HfPtS4 (P2/m) (+1% biaxial strain in the (100) plane) was studied in PET-OMAD-S+D3(BJ) (machine-learned potential), where its wavenumber of the lowest-lying optical phonon at the Brillouin zone centre (negative if imaginary) equals -70.94 cm-1.